Calculated properties

GaAlCl6 (space group C2), sheet, 1L nanosheet | DFT-r2SCAN | ionization potential (IP) 8.31 eV
AlCoTi4N2 (11-20) (space group P-6m2), film 7.3 angstroms in thickness | DFT-PBEsol | WF 3.30 eV
LaYAl2O6 (space group R32), Pb substituting for Al, 1 in 8 | DFT-PBEsol | cell spin magnetic moment 1 Bohr magnetons | largest on-site spin moment 0.242 Bohr magnetons
Nb3S4 (space group P63/m), neutral helium at an interstitial site, 28-atom supercell, S-rich conditions | r²SCAN+SOC (remark: doubtful: it includes the strain energy of another functional's geometry) | ΔE_f 0.01 eV
diamond cubic Si (space group Fd-3m), P substituting for Si, 3.12% P | DFT-PBEsol | lattice parameter a 5.425 angstrom | average bond length at the dopant site (4 nearest neighbors) 2.334 angstrom | relative change in mean atomic volume -0.868 %
Sn5GeSi2 (space group I-42m) | DFT-PBEsol | near-Fermi-level density of states (DOS, window half-width ≈ 0.4 eV) 0.059 states/eV per atom | ω_max(Γ) of the simulation cell 322.6 1/cm | mixing enthalpy with respect to P-4m2 Ge3Si and P-4m2 Sn3Si 8.180 meV per atom
In3PAsSb (100) (space group Imm2), film 4.4 angstroms in thickness | revPBE+D3(BJ) | E_vac − E_CBM 3.43 eV
Zn2SrSi2 (010) (space group Imm2), film 8.9 angstroms in thickness | DFT-PBEsol | WF 3.26 eV